* Mg2Al2S2Se3 in P-3m1, #164: PET-MAD-S 1.6+D3(BJ) (machine-learned potential) incompressibility 43 GPa
* Cd2Mg2HgZnS6 in Cm, #8: SevenNet-0 (machine-learned potential) incompressibility 53 GPa
* CdCu6In in P-6m2, #187: HSE06 hybrid DFT incompressibility 103 GPa
* MnPSe in Pmn2_1, #31: MACE-MPA-0 (machine-learned potential) (remark: doubtful: it relaxed to a cell whose proportions differ from the given one's by over 8%) incompressibility 72 GPa